Simulation summary

According to RPBE on r2SCAN geometries, Os on Au's site in Au (Fm-3m) (remark: not checked against measurements; a moment differs between the k-meshes) has an Os defect formation energy (reference: elemental bulk Os) of 2.48 eV. According to DFT-r2SCAN, interstitial C in HfB2 (P6/mmm) (most stable site, C next to 2 B, C taken from diamond) (remark: not checked against measurements) has an E_sol (no ZPE) of 5.28 eV. At the PBEsol on r2SCAN geometries level, vanadium on the Mo site in Mo2C (Pbcn) (element-rich limits at μ_i = μ_i(pure element) or where a vacancy formation energy reaches zero, other compounds neglected) (remark: not checked against measurements) shows a V impurity formation energy in the Mo-rich limit, referenced to bulk V of -0.64 eV and a V impurity formation energy in the C-rich limit, referenced to bulk V of -0.94 eV. At the DD-PBE0 on r2SCAN geometries level, a single interstitial Mo atom in a-GeS2 (charge state q = +2, electron chemical potential at midgap, average over the cells' most stable sites) (remark: not checked against measurements; a learned potential made the glass; the guest binds to a flaw of the glass in some cells; an electronic state is unsure) shows a solution energy relative to an isolated Mo atom of -4.06 eV. According to PBEsol on rescaled r2SCAN geometries, C trapped at a vacancy of N in TiAlN2 (I41/amd) (C next to 3 Al and 3 Ti, including the vacancy's formation, C taken from CH4 with release of H2, removed N referred to the pure element) (remark: not checked against measurements) has an E_sol (no ZPE) of 3.64 eV and a solution energy with zero-point vibrational energy (ZPVE) evaluated at the r2SCAN level of 3.12 eV. According to RPBE on r2SCAN geometries, Os on Ti's site in Ti5Si3 (P63/mcm) (the lowest of the inequivalent sites, rich limits set by the pure elements or spontaneous vacancies, ignoring other compounds) (remark: not checked against measurements) has an Os impurity formation energy in the Ti-rich limit, referenced to bulk Os of 0.24 eV and an Os impurity formation energy in the Si-rich limit, referenced to bulk Os of -0.96 eV. At the optB86b-vdW on r2SCAN geometries level, Pt on C's site in NbC (Fm-3m) (rich limits set by the pure elements or spontaneous vacancies, ignoring other compounds) (remark: not checked against measurements) shows a Pt impurity formation energy in the Nb-rich limit, referenced to bulk Pt of 3.18 eV and a Pt impurity formation energy in the C-rich limit, referenced to bulk Pt of 3.31 eV. At the optB86b-vdW on r2SCAN geometries level, Re on Ti's site in TiN (Fm-3m) (remark: not checked against measurements) shows a dissolution energy of Re with elemental bulk Re and Ti as reference states of 4.63 eV. At the DFT-r2SCAN level, Ga at an interstitial site in Ta4N5 (I4/m) (remark: not checked against measurements) shows a Ga defect formation energy (reference: elemental bulk Ga) of 3.12 eV. At the r2SCAN+rVV10 on r2SCAN geometries level, an extra Y atom in amorphous SiOₓ with x = 1.5 (charge +2, Fermi level at mid-gap, mean over cells' lowest sites) (remark: not checked against measurements; the glass is a bond-switching model; the glass settled further in some cells; charge or spin leaves the guest in some cells) shows a solution energy with respect to elemental bulk Y of 1.04 eV and a solution energy relative to an isolated Y atom of -3.29 eV. At the RPBE on rescaled r2SCAN geometries level, I bound to the Si vacancy in RhSi (Pnma) (I adjacent to 6 Rh and 4 Si, including the cost of creating the vacancy, HI as I source with H2 as by-product, elemental reservoir for the removed Si) (remark: not checked against measurements) shows an E_sol (no ZPE) of 3.95 eV and a solution energy with zero-point vibrational energy (ZPVE) evaluated at the r2SCAN level of 3.98 eV. According to RPBE on rescaled r2SCAN geometries, interstitial S in Ti (P63/mmc) (most stable site, S next to 6 Ti, S taken from H2S with release of H2) (remark: not checked against measurements) has an E_sol (no ZPE) of -1.33 eV and a solution energy with zero-point vibrational energy (ZPVE) evaluated at the r2SCAN level of -1.39 eV. At the optB86b-vdW on r2SCAN geometries level, Bi on the Al site in PtAl2 (Fm-3m) (element-rich limits at μ_i = μ_i(pure element) or where a vacancy formation energy reaches zero, other compounds neglected) (remark: not checked against measurements) shows a Bi impurity formation energy in the Pt-rich limit, referenced to bulk Bi of 0.57 eV and a Bi impurity formation energy in the Al-rich limit, referenced to bulk Bi of 1.89 eV. At the r2SCAN+rVV10 on rescaled r2SCAN geometries level, P bound to the Mo vacancy in Mo3Si (Pm-3n) (P coordinated by 6 Mo and 3 Si, vacancy formation energy included, P referenced to P2 gas and removed Mo to elemental Mo) (remark: not checked against measurements) shows an E_sol (no ZPE) of 0.24 eV and a solution energy with zero-point vibrational energy (ZPVE) evaluated at the r2SCAN level of 0.27 eV. At the r2SCAN on r2SCAN+rVV10 geometries level, one HF molecule in a-SiO_x with x = 1.5 (simulation cell: Si44O66) (most stable site in a single supercell, center 2.51 Å from the nearest unperturbed host atom, shortest guest–host distance d(H–O) = 1.59 Å) (remark: not checked against measurements; the glass is a bond-switching model) shows an E(host + dissolved gas) − E(host) − E(free gas) of -0.42 eV. According to optB86b-vdW on r2SCAN geometries, Os on the Ni site in Ni2Al3 (P-3m1) (element-rich limits at μ_i = μ_i(pure element) or where a vacancy formation energy reaches zero, other compounds neglected) (remark: not checked against measurements) has an Os impurity formation energy in the Ni-rich limit, referenced to bulk Os of 1.05 eV and an Os impurity formation energy in the Al-rich limit, referenced to bulk Os of -0.49 eV. According to PBEsol on r2SCAN geometries, a single interstitial Hf atom in a-TaC (relaxed from the largest voids, site-averaged) (remark: not checked against measurements; a learned potential made the glass; the glass settled further at some sites) has a solution energy with respect to elemental bulk Hf of -2.35 eV. According to PBEsol on r2SCAN geometries, Mo on Sc's site in ScAl (Pm-3m) (remark: not checked against measurements) has a dissolution energy of Mo with elemental bulk Mo and Sc as reference states of 1.74 eV. At the r2SCAN+rVV10 on rescaled r2SCAN geometries level, Cl trapped at a vacancy of Mo in MoN (Pnma) (Cl next to 5 Mo and 6 N, host N displaced off the lattice sites, including the vacancy's formation, Cl taken from Cl2 gas, removed Mo referred to the pure element) (remark: not checked against measurements; the defect's cell may have distorted, which slightly raises its energy) shows an E_sol (no ZPE) of 4.69 eV and a solution energy with zero-point vibrational energy (ZPVE) evaluated at the r2SCAN level of 4.73 eV. According to DFT-r2SCAN, Cd on N's site in Ta2N (P-31m) (the lowest of the inequivalent sites) (remark: not checked against measurements) has a Cd impurity formation energy, referenced to bulk Cd and N2 of 10.39 eV. At the RPBE on r2SCAN geometries level, Ga on C's site in Ti2AlC (P63/mmc) (remark: not checked against measurements) shows a solution energy of Ga relative to bulk Ga and diamond of 4.83 eV. According to PBE0-D3(BJ) on r2SCAN+rVV10 geometries, one triplet O2 molecule in vitreous Al3O3N (most stable site in a single supercell, center 1.72 Å from the nearest unperturbed host atom, shortest guest–host distance d(O–Al) = 1.98 Å) (remark: not checked against measurements; a learned potential made the glass; bonds of the glass change; the search can miss sites where the gas takes an electron or reacts; the gas is partly an ion, which semilocal DFT favours; some of the gas's spin passes to the glass) has an E(host + dissolved gas) − E(host) − E(free gas) of 2.24 eV. According to DD-PBE0 on r2SCAN geometries, a single Mo interstitial in densified amorphous SiO2 (charge state q = +3, electron chemical potential at midgap, average over the cells' most stable sites) (remark: not checked against measurements; the glass is a bond-switching model) has a solution energy relative to an isolated Mo atom of -0.05 eV. According to DFT-r2SCAN, a single interstitial Rh atom in a-Nb2O5 (charge state q = +3, electron chemical potential at midgap, average over the cells' most stable sites) (remark: not checked against measurements; a learned potential made the glass) has a solution energy with respect to elemental bulk Rh of -0.39 eV and a solution energy relative to an isolated Rh atom of -5.79 eV. According to RPBE on r2SCAN geometries, a single interstitial Bi atom in a-Ti42Si8N50 (relaxed from the largest voids, site-averaged) (remark: not checked against measurements; a learned potential made the glass) has a solution energy with respect to elemental bulk Bi of 1.29 eV. According to RPBE on r2SCAN geometries, Fe on the Ru site in RuSi (Pm-3m) (remark: not checked against measurements) has a dissolution energy of Fe with elemental bulk Fe and Ru as reference states of 0.70 eV. According to PBEsol on r2SCAN geometries, a single interstitial Mo atom in a-Sc2O3 (charge state q = +4, electron chemical potential at midgap, average over the cells' most stable sites) (remark: not checked against measurements; a learned potential made the glass) has a solution energy with respect to elemental bulk Mo of -0.53 eV and a solution energy relative to an isolated Mo atom of -7.65 eV. According to DFT-r2SCAN, Ge on the Al site in RhAl (Pm-3m) (remark: not checked against measurements) has a dissolution energy of Ge with elemental bulk Ge and Al as reference states of 1.98 eV. According to RPBE on r2SCAN geometries, an extra Ga atom in amorphous W64B20N16 (relaxed from the largest voids, mean over sites) (remark: not checked against measurements; a learned potential made the glass; the glass settled further at some sites) has a solution energy with respect to elemental bulk Ga of 0.72 eV. At the PBEsol on rescaled r2SCAN geometries level, interstitial Cl in Ta2AlC (P63/mmc) (most stable site, Cl next to 2 Ta and 3 Al, Cl taken from Cl2 gas) (remark: not checked against measurements) shows an E_sol (no ZPE) of 1.93 eV and a solution energy with zero-point vibrational energy (ZPVE) evaluated at the r2SCAN level of 1.97 eV. At the PBE0-D3(BJ) on r2SCAN+rVV10 geometries level, one Ar atom in vitreous GeO2 (most stable site in a single supercell, center 2.97 Å from the nearest unperturbed host atom, shortest guest–host distance d(Ar–O) = 3.08 Å) (remark: not checked against measurements; a learned potential made the glass) shows an E(host + dissolved gas) − E(host) − E(free gas) of -0.16 eV. According to optB86b-vdW on r2SCAN geometries, Ga on the Ta site in TaSi2 (P6222) (remark: not checked against measurements) has a dissolution energy of Ga with elemental bulk Ga and Ta as reference states of 4.07 eV.